Simulation summary

* cubic Co$_{3}$CdN (No. 221), O substitutional on N (ON), 25% O-doped: r2SCAN meta-GGA average DOS within approximately ±0.4 eV of the Fermi level 0.637 states/eV per atom, near-E$_{F}$ spin polarization -73.45 %, net spin magnetic moment per cell 15.11 μB, largest local spin magnetic moment μ$_{spin}$ 1.299 μB
* Y3In3TiS8 (R-3m): HSE06 hybrid DFT computed widest DOS gap near the Fermi level E$_{F}$ 0.459 eV, computed HOMO-LUMO gap 0.459 eV
* BaCd2 (Imma), (110) surface, 6.6 Å film: PET-MAD-S 1.6 (machine-learned potential) specific surface energy 0.66 J/m2
* tetragonal TiNi$_{8}$(101) slab (No. 139), slab thickness = 12.7 Å: DFT (PBEsol) magnetization M 0.25 μB/atom
* β-nickel(II) pyrophosphate(110) slab, slab thickness = 9.9 Å: r²SCAN+rVV10 (remark: not the ground state) magnetization M 0.36 μB/atom
* BaPtZn (P63/mmc): PET-OMat-S (machine-learned potential) Hill shear modulus 15.38 GPa, polycrystalline Young's modulus (Hill) 41.83 GPa, c$_{11}$ 80.51 GPa, c$_{12}$ 58.04 GPa, c$_{13}$ 34.10 GPa, c$_{33}$ 55.96 GPa
* Fe2Co (Fmmm), (001) surface, 11.9 Å film: DFT (PBEsol) near-E$_{F}$ spin polarization -48.05 %, largest local spin magnetic moment μ$_{spin}$ 2.631 μB
* SnSi6CGe6 (Cm): DFT (PBEsol) average DOS within approximately ±0.4 eV of the Fermi level 0.096 states/eV per atom